DFT results

InP (F-43m) with Mn on 3.12% of the In sites (6.1×10²⁰ cm⁻³), periodic array of neutral dopants, at the undoped r2SCAN+rVV10 lattice, site symmetry -43m, no spin-orbit coupling | r2SCAN (remark: not checked against measurements) | projection of the CBM state onto Mn: 0.4 % | CBM exchange splitting ΔE$_{ex}$ (minority − majority): 0.012 eV